Calculated properties

[vdW-DF] Pt2Ru5(010) surface in No. 71, thickness t = 5.7 Å: work function = 4.77 eV